polar orthorhombic (space group No. 29) HfO2 co-substituted with Al (6.25% of cation sites) and Gd (6.25% of cation sites) plus compensating O-site vacancies (3.12% of O sites), cell and ions relaxed to zero stress, single Hf28Al2Gd2O62 SQS cell, single-domain state, 1 along the long axis, 3 along P measured from the fluorite phase / r2SCAN+rVV10 (remark: the polar phase is strongly distorted) / clamped-ion C33: 466 GPa